{"compound": "bare W(110)", "system": "reaction SiH(NMe2)3 → SiH(NMe2)2* + NMe2* (SiH(NMe2)3 = tris(dimethylamino)silane), 1.13 nm² cell", "method": "r2SCAN+rVV10", "Bader charge on the reacting W atom in the transition state [e]": 0.36, "Bader charge on the reacting Si atom in the transition state [e]": 2.04, "Bader charge on the reacting N atom in the transition state [e]": -1.25}
{"compound": "model native oxide of W: a-WO3, 4.1 OH nm⁻²", "system": "reaction BuPO3H2 → O2P(OH)Bu* + H* (by O-H scission; BuPO3H2 = butylphosphonic acid), 1.46 nm² surface unit cell", "method": "r2SCAN+rVV10", "remark": "one patch of a glass that a learned potential made", "Bader charge on the reacting W atom in the transition state [e]": 3.11, "Bader charge on the reacting H atom in the transition state [e]": 0.66}